Computed values

Calculations on S bound to a monovacancy in tantalum (Im-3m, No. 229) (equilibrated vacancies, P_S2 = 1 bar, provided no compound phase forms) with RPBE on rescaled r2SCAN geometries (remark: not checked against measurements) yield a base-10 logarithm of the solid solubility of sulfur at 100 °C in atoms per matrix atom of -2.2, a base-10 logarithm of the solid solubility of sulfur at 400 °C in atoms per matrix atom of -2.9 and a base-10 logarithm of the solid solubility of sulfur at 800 °C in atoms per matrix atom of -3.1.

With DFT-r2SCAN, we obtain for a S interstitial defect in ditantalum nitride (P-31m, No. 162) (kick-out configuration with S on the N site, in equilibrium with 1 bar H2S and 1 bar H2, provided no compound precipitates) (remark: not checked against measurements; the lowest interstitial has a host atom off its site, which may take a high barrier to reach; in the undisturbed crystal it would dissolve less, bind to vacancies more strongly and perhaps move faster) a base-10 logarithm of the solid solubility of sulfur at 100 °C in atoms per matrix atom of -43.2, a base-10 logarithm of the solid solubility of sulfur at 400 °C in atoms per matrix atom of -25.4 and a base-10 logarithm of the solid solubility of sulfur at 800 °C in atoms per matrix atom of -17.0.

With r2SCAN+rVV10 on rescaled r2SCAN geometries, we obtain for interstitial S in IrSi (Pnma) (under 1 bar of S2, if no compound forms) (remark: not checked against measurements) a base-10 logarithm of the solid solubility of sulfur at 100 °C in atoms per matrix atom of -35.7, a base-10 logarithm of the solid solubility of sulfur at 400 °C in atoms per matrix atom of -22.3 and a base-10 logarithm of the solid solubility of sulfur at 800 °C in atoms per matrix atom of -16.0.

Calculations on a S interstitial defect in tantalum carbide (Fm-3m, No. 225) (S kicks out one C and occupies its site, S2 partial pressure of 1 bar, neglecting compound formation) with RPBE on rescaled r2SCAN geometries (remark: not checked against measurements; the small cell strains the interstitial, raising its energy) yield a base-10 logarithm of the solid solubility of sulfur at 100 °C in atoms per matrix atom of -93.5, a base-10 logarithm of the solid solubility of sulfur at 400 °C in atoms per matrix atom of -53.8 and a base-10 logarithm of the solid solubility of sulfur at 800 °C in atoms per matrix atom of -35.3.

With DFT-r2SCAN, we obtain for interstitial S in RuO2 (P42/mnm) (under 1 bar each of H2S and H2, if no compound forms) (remark: not checked against measurements; run without spin, though r2SCAN would give the crystal moments) a base-10 logarithm of the solid solubility of sulfur at 100 °C in atoms per matrix atom of -52.5, a base-10 logarithm of the solid solubility of sulfur at 400 °C in atoms per matrix atom of -30.6 and a base-10 logarithm of the solid solubility of sulfur at 800 °C in atoms per matrix atom of -20.3.

Calculations on S trapped at a vacancy in W (Pm-3n) (the lowest of the inequivalent W sites, vacancies in equilibrium, under 1 bar each of H2S and H2, if no compound forms) with RPBE on rescaled r2SCAN geometries (remark: not checked against measurements) yield a base-10 logarithm of the solid solubility of sulfur at 100 °C in atoms per matrix atom of -34.5, a base-10 logarithm of the solid solubility of sulfur at 400 °C in atoms per matrix atom of -20.0 and a base-10 logarithm of the solid solubility of sulfur at 800 °C in atoms per matrix atom of -13.1.